Calculated properties

r2SCAN+rVV10//rev-vdW-DF2 gives the AlF(a) → Al(a) + F(a) dissociation step on the Mo(110) facet (remark: the same calculation in rev-vdW-DF2 missed its lab check) an energy barrier for the surface reaction from the adsorbed initial state of 1.25 eV and an ETS relative to the gas-phase reactant of -1.77 eV.
r²SCAN gives a free-standing [2-1-10] NW (diameter 0.83 nm) of MoP (space group P-6m2) (Mo6P6 per period, 12 atoms in total) (remark: this method missed its lab check on elements' work functions; magnetic here, unlike the bulk, perhaps spuriously) a workfunction ϕ of 4.20 eV.
r²SCAN gives β-Ga2O3:Hf (C2/m, [Hf] = 9.5×10²⁰ cm⁻³, on 2.5% of Ga sites) (periodic array of neutral dopants, site beside 6 O, at the undoped r2SCAN lattice) (remark: not checked against measurements) a mean lattice strain Δa/a on cell relaxation of 0.435 %, a lattice strain along a if the cell were freed of 0.500 %, a lattice strain along b if the cell were freed of 0.419 %, a lattice strain normal to a and b if the cell were freed of 0.387 %, a Δa/a per unit doping concentration of 4.58 Å3 and a calculated bandgap variation arising from impurity-induced lattice strain alone of -0.104 eV.
ωB97M-V//ωB97X-D3(BJ) gives the unimolecular decomposition of the free SnF2(NH2) cation to F + SnF(NH2)⁺ (remark: not checked against measurements; a structure keeps a stray imaginary mode) a dissociation energy at 0 K of 3.19 eV.
DD-PBE0 gives interstitial H in amorphous In-Ga-Zn oxide (In:Ga:Zn = 1:1:2) (162-atom sample no. 2, Fermi level at the conduction band minimum, against ½H2) (remark: a learned potential made the glass; not checked against measurements) an E_f at the most stable site (q = +1) of -0.35 eV and a lowest formation energy over sites at charge -1, considering only hydride configurations at -1 of -0.15 eV.
r2SCAN+rVV10 gives a substrate-free ZrO2 film 12 cation layers thick, cut parallel to the (112) plane of the tetragonal P42/nmc crystal (indices based on a 3.6 × 3.6 × 5.2 Å unit cell, bare surfaces) (remark: not checked against measurements) a specific surface energy (mean of both faces) of 1.91 J/m2, a ΔE vs. bulk monoclinic (P21/c) of 427.9 meV per cation, an energy of the parent bulk crystal relative to the bulk monoclinic (P21/c) phase of 60.9 meV per cation and an abs(E_vac(top face) − E_vac(bottom face)) of 0.00 eV.
HSE06 on r2SCAN geometries gives an O atom (bonded to 3 In; 3.70 Å from the defect) at interstitial H (charge -1; as H on metal; nearest metals Ga at 1.6 Å, In at 2.6 Å, Zn at 2.7 Å, In at 3.4 Å and Ga at 3.6 Å) in reduced-density amorphous InGaZnO4 (ρ = 4.75 g cm⁻³) (remark: such values missed their lab check; a learned potential made the glass; usually not the lowest form at this charge) an electric quadrupole coupling constant C_Q of the O-17 nucleus of 5.37 MHz.
HSE06 gives scandium at a substitutional site in Si-I (spin magnetic moments of 1 and 0 μB in charge states 0 and -1, respectively) (remark: such energies were too low in their lab check) a vertical photoluminescence energy for electron capture at charge 0 of 0.56 eV and an E_abs for hole photoemission to the valence band from q = 0 (vertical) of 0.57 eV.
r²SCAN predicts that an O atom (bonded to 2 In and 2 Zn; 3.36 Å from the defect) at an O vacancy (charge +2; the missing O was bonded to 2 In and 2 Zn; nearest metals Zn at 2.3 Å, In at 2.6 Å, Zn at 2.8 Å, In at 2.8 Å and Ga at 3.1 Å) in a-InGaZnO (In:Ga:Zn = 5:1:3) (remark: such values missed their lab check; a learned potential made the glass; includes a lasting rearrangement of the glass) has an electric quadrupole coupling constant C_Q of the O-17 nucleus of 2.60 MHz and a quadrupole asymmetry parameter η of 0.47.
r2SCAN+rVV10 gives HfI4 adsorbed on a full inhibitor layer of butylphosphonic acid (bound by BuPO3H2 + OH* → PC4H10O3* + H2O; 3.4 per nm²) on non-crystalline SiO2 with 4.1 surface OH groups per square nanometer (surface cell area 1.45 nm²) (remark: not checked against measurements; one patch of a glass that a learned potential made; the slab has a lower form) a non-dissociative adsorption energy (negative if bound) of -1.67 eV.
PBE0-D3(BJ)//ωB97X-D3(BJ) predicts that the gas-phase dissociative ionization e⁻ + SiMe2(tBu) → SiMe(tBu) + CH3⁺ + 2 e⁻ (remark: not checked against measurements) has a reaction threshold energy from thermochemistry at 0 K of 12.86 eV.
transition-state theory on r2SCAN+rVV10 (no better than guessing on published processes) gives the initial uptake of MoOF4 after the inhibitor acetic acid (100 Pa; a layer with a one-molecule gap in each cell wherever it stays) on bare TiN(100) versus amorphous SiO2 with 4.1 OH per nm² (partial pressure of the precursor: 10 Pa) (remark: this method missed its lab check on sticking probabilities; first steps on ideal surfaces, not a film's selectivity; one patch of a glass that a learned potential made; the limits are for a further step that takes 1 s or no time; the slab has a lower form; this approach missed its lab check on selectivity; uptake on TiN(100) is rough) a lower limit of the base-10 logarithm of the rate of uptake on TiN(100) relative to that on SiO2 at 250 °C of 0.3 and an upper limit of the base-10 logarithm of the uptake rate on TiN(100) relative to SiO2 at 250 °C of 5.1.